[PBEsol ΔSCF on r2SCAN+rVV10 geometries] α-cristobalite SiO2(101) bearing 4.9 Si-H bonds per nm², Al atom (bonded to 3 Cl, and to O of the surface) of intact adsorbed AlCl3, adsorbed at an areal density of 0.61/nm² (remark: not checked against measurements): core-level Al 2p3/2 binding-energy shift (relative to Al bonded to 3 Cl in gaseous AlCl3) = -2.01 eV
[hybrid DFT (HSE06)] cubic BN (space group F-43m, no. 216), boron on the nitrogen site, charge +1, spin 1/2, about Cs symmetry, nucleus: N with 4 B at 1.54 to 1.59 Å, 2.39 Å from the atom with the most spin (remark: the ground state is unsure): principal ¹⁴N hyperfine value (smallest in size) = 5.27 MHz, principal ¹⁴N hyperfine value (middle in size) = 5.28 MHz, principal ¹⁴N hyperfine value (largest in size) = 14.6 MHz, core-polarization part of the isotropic ¹⁴N hyperfine coupling = -2.60 MHz